DFT results

At the r²SCAN+D3(BJ) level, Sn2S3Te (P-3m1) (+1% biaxial strain in the (0001) plane, other dimensions held) shows a mean distance to the nearest neighbour of 2.656 Å, a shortest distance from S to its first shell of neighbours of 2.613 Å and a longest distance from S to its first shell of neighbours of 2.613 Å.

At the r²SCAN level, tetragonal LaRuRh2B (P4/mmm) (on the lattice of ScRuRh2B) shows a mean distance to the nearest neighbour of 2.210 Å and a mean distance from the La site to its 12 nearest neighbours of 2.892 Å.

At the r²SCAN level, rhombohedral Y2B (R-3m) (on the lattice of Y2C) shows a mean distance to the nearest neighbour of 2.571 Å and a mean distance from the B site to its 6 nearest neighbours of 2.571 Å.

At the r²SCAN level, tetragonal WPt2Ni (I-4m2) (on the lattice of TaPt2Ni) shows a mean distance to the nearest neighbour of 2.709 Å and a mean distance from the W site to its 12 nearest neighbours of 2.739 Å.

According to r²SCAN, MnPd2In (Fm-3m) (+1.5% biaxial strain in the (001) plane, other dimensions held) has a mean distance to the nearest neighbour of 2.789 Å, a shortest distance from Pd to its first shell of neighbours of 2.789 Å and a longest distance from Pd to its first shell of neighbours of 2.789 Å.

At the r²SCAN level, triclinic ZnAl2SeTe3 (P1) (-2.25% uniaxial strain along [001], other dimensions held) shows a mean distance to the nearest neighbour of 2.510 Å, a shortest distance from Te to its first shell of neighbours of 2.603 Å and a longest distance from Te to its first shell of neighbours of 2.645 Å.

According to r²SCAN, orthorhombic TaCu (Cmcm) (on the lattice of TaIr) has a mean distance to the nearest neighbour of 2.640 Å and a mean distance from the Cu site to its 11 nearest neighbours of 2.786 Å.

At the r²SCAN level, rhombohedral SrIrZn2 (R3m) (-4.5% biaxial strain in the (0001) plane, other dimensions held) shows a mean distance to the nearest neighbour of 2.620 Å, a shortest distance from Sr to its first shell of neighbours of 3.136 Å and a longest distance from Sr to its first shell of neighbours of 3.340 Å.

At the PBEsol level, Y4Al2O (I4/mmm) (on the lattice of Y4In2O) shows a mean distance to the nearest neighbour of 2.668 Å and a mean distance from the Al site to its 9 nearest neighbours of 3.222 Å.

According to PBEsol, tetragonal Yb3LuCo8 (P-4m2) (remark: doubtful) has a mean distance to the nearest neighbour of 2.602 Å, a lattice constant a of 4.946 Å, a lattice constant c of 6.993 Å, a mean distance from Yb to its 16 nearest neighbours of 2.933 Å and a mean distance from Lu to its 16 nearest neighbours of 2.927 Å.

At the HSE06 level, Ag2ZnSiO4 (Pc) (+3% biaxial strain in the (001) plane, other dimensions held) shows a mean distance to the nearest neighbour of 1.879 Å, a shortest distance from O to its first shell of neighbours of 1.646 Å and a longest distance from O to its first shell of neighbours of 1.655 Å.

At the r²SCAN level, tetragonal GaAl2N3 (I-4m2) (-4.5% uniaxial strain along [001], other dimensions held) shows a mean distance to the nearest neighbour of 1.873 Å, a shortest distance from Al to its first shell of neighbours of 1.862 Å and a longest distance from Al to its first shell of neighbours of 1.868 Å.

At the HSE06 level, rhombohedral Sc6YInO12 (R-3) (on the lattice of Sc6YGaO12) shows a mean distance to the nearest neighbour of 2.045 Å and a mean distance from the In site to its 6 nearest neighbours of 2.102 Å.

At the r²SCAN level, rhombohedral Ti2Ge3C5 (R3m) (on the lattice of Ti2Si3C5) shows a mean distance to the nearest neighbour of 1.940 Å and a mean distance from the Ge site to its 4 nearest neighbours of 1.936 Å.

According to r²SCAN, tetragonal CaAgIn (I4/mmm) (on the lattice of CaMgIn) has a mean distance to the nearest neighbour of 3.036 Å and a mean distance from the Ag site to its 8 nearest neighbours of 3.054 Å.

According to r²SCAN, monoclinic BaAgSi2P3 (P2_1/m) (on the lattice of BaCuSi2P3) has a mean distance to the nearest neighbour of 2.418 Å and a mean distance from the Ag site to its 3 nearest neighbours of 2.483 Å.

At the r²SCAN+rVV10 level, orthorhombic SnSO (P2_12_12) (on the lattice of PbSO) shows a mean distance to the nearest neighbour of 2.065 Å and a mean distance from the Sn site to its first shell of neighbours of 2.153 Å.

According to r²SCAN, V6Mo (R-3) (+3% biaxial strain in the (0001) plane, other dimensions held) has a mean distance to the nearest neighbour of 2.613 Å, a shortest distance from V to its first shell of neighbours of 2.610 Å and a longest distance from V to its first shell of neighbours of 3.108 Å.

At the r²SCAN level, tetragonal Sc2HfNbGe2 (P-4m2) (on the lattice of Sc2TiNbGe2) shows a mean distance to the nearest neighbour of 2.769 Å and a mean distance from the Hf site to its 8 nearest neighbours of 2.784 Å.

According to r²SCAN, tetragonal Cu2Al (I4/mmm) (on the lattice of Au2Al) has a mean distance to the nearest neighbour of 2.773 Å and a mean distance from the Cu site to its 14 nearest neighbours of 2.961 Å.

According to r²SCAN, trigonal MoAlSi (P3_212) (on the lattice of TaAlSi) has a mean distance to the nearest neighbour of 2.643 Å and a mean distance from the Mo site to its 12 nearest neighbours of 2.834 Å.

According to r²SCAN, hexagonal Rh3Sn (P6_3/mmc) (on the lattice of Ni3Sn) has a mean distance to the nearest neighbour of 2.585 Å and a mean distance from the Rh site to its 12 nearest neighbours of 2.605 Å.

According to r²SCAN, cubic PdC2 (Pa-3) (on the lattice of PdN2) has a mean distance to the nearest neighbour of 1.619 Å and a mean distance from the C site to its first shell of neighbours of 1.328 Å.

According to r²SCAN, hexagonal ordered CdW0.5Mo0.5N2 (P-6m2) (on the lattice of Zn2WMoN4) has a mean distance to the nearest neighbour of 2.111 Å and a mean distance from the Cd site to its 6 nearest neighbours of 2.240 Å.

According to r²SCAN, B3 ZnO (+1.12% shear strain between [001] and [110]) has a mean distance to the nearest neighbour of 1.976 Å, a shortest distance from Zn to its first shell of neighbours of 1.976 Å and a longest distance from Zn to its first shell of neighbours of 1.977 Å.

According to HSE06, NaLa2TaO6 (P21/c) (+0.75% shear strain between [010] and [100]) has a mean distance to the nearest neighbour of 2.096 Å, a shortest distance from Na to its first shell of neighbours of 2.319 Å and a longest distance from Na to its first shell of neighbours of 2.399 Å.

According to r²SCAN, orthorhombic Sc3GeSe2 (Immm) (+3% uniaxial strain along [100], other dimensions held) has a mean distance to the nearest neighbour of 2.720 Å, a shortest distance from Se to its first shell of neighbours of 2.737 Å and a longest distance from Se to its first shell of neighbours of 2.861 Å.

According to HSE06, cubic Tl2PtF6 (Fm-3m) (on the lattice of Cs2PtF6) has a mean distance to the nearest neighbour of 2.237 Å and a mean distance from the Tl site to its 12 nearest neighbours of 3.262 Å.

At the r²SCAN level, AuAlS2 (C2/c) (+1.5% biaxial strain in the (001) plane, other dimensions held) shows a mean distance to the nearest neighbour of 2.361 Å, a shortest distance from Al to its first shell of neighbours of 2.383 Å and a longest distance from Al to its first shell of neighbours of 2.537 Å.

According to PBEsol, InN (+3% shear strain between [1-100] and [0001]) has a mean distance to the nearest neighbour of 2.155 Å, a shortest distance from N to its first shell of neighbours of 2.154 Å and a longest distance from N to its first shell of neighbours of 2.166 Å.

According to r²SCAN, tetragonal Ca4CuZn (P4/mmm) (on the lattice of Ca4AuZn) has a mean distance to the nearest neighbour of 3.131 Å and a mean distance from the Cu site to its 8 nearest neighbours of 3.104 Å.

According to r²SCAN, monoclinic CaRuCdH6 (Cm) (on the lattice of BaRuCdH6) has a mean distance to the nearest neighbour of 1.840 Å and a mean distance from the Ca site to its 10 nearest neighbours of 2.576 Å.